Calculations on H4KN2Rb in No. 6 (+0.75% axial strain in the [100] direction) with LDA yield a longest K–X distance (X = first-shell neighbor) of 3.030 angstrom and a mean transverse normal strain of -0.228 %. With PBEsol, we obtain for AuKS in No. 63 a longest K–X distance (X = first-shell neighbor) of 3.848 angstrom. With PBEsol, we obtain for AlCuF8K4 in No. 12 (-3% (001) biaxial strain) a longest K–X distance (X = first-shell neighbor) of 3.361 angstrom and an out-of-plane strain normal to (001) of 2.996 %. With PBEsol, we obtain for potassium tritelluride in No. 62 (+0.75% (001) biaxial strain) a longest K–X distance (X = first-shell neighbor) of 3.876 angstrom and an out-of-plane strain normal to (001) of -0.715 %. With LDA, we obtain for potassium triselenide in No. 36 (-3% (010) biaxial strain) a longest K–X distance (X = first-shell neighbor) of 3.688 angstrom and an out-of-plane strain normal to (010) of 2.907 %. With PBE, we obtain for Au3KS2 in No. 12 (-0.75% (001) biaxial strain) a longest K–X distance (X = first-shell neighbor) of 3.545 angstrom. Calculations on KCu2TaSe4 in Ama2 (-2% biaxial strain in the (010) plane) with r²SCAN yield a longest K–X distance (X = first-shell neighbor) of 3.834 angstrom and an out-of-plane strain normal to (010) of 1.676 %. Calculations on potassium stannate in No. 62 with PBEsol yield a longest K–X distance (X = first-shell neighbor) of 3.037 angstrom. With PBEsol, we obtain for KBiHf2O6 in Pmm2 (at 7.5 GPa) a longest K–X distance (X = first-shell neighbor) of 3.495 angstrom and a change in cell volume of -4.468 %. Calculations on Cl3KNa2 in No. 71 with PBEsol yield a longest K–X distance (X = first-shell neighbor) of 3.035 angstrom. Calculations on KY2CuS4 in Cmcm with PBEsol yield a longest K–X distance (X = first-shell neighbor) of 3.185 angstrom. With PBE, we obtain for KLaSn2O6 in Amm2 a longest K–X distance (X = first-shell neighbor) of 3.118 angstrom. Calculations on Cl5K4Na in No. 12 (+2% (001) biaxial strain) with PBE yield a longest K–X distance (X = first-shell neighbor) of 3.240 angstrom and an out-of-plane strain normal to (001) of -1.364 %.